Simulation summary

formula, symmetry, system, functional, result
monoclinic Sr₂Mn₃As₂O₂, C2/m, "P(As), 1 in every 8 substituted", PBEsol+DMFT, largest lasting moment of a d shell in the paramagnet 4.625 μB; largest instantaneous moment of a d shell 4.663 μB
triclinic PtTeSe₄, P-1, "two-dimensional (2D) nanosheet, 1 monolayer", HSE06+BSE, binding energy of the lowest direct exciton 0.434 eV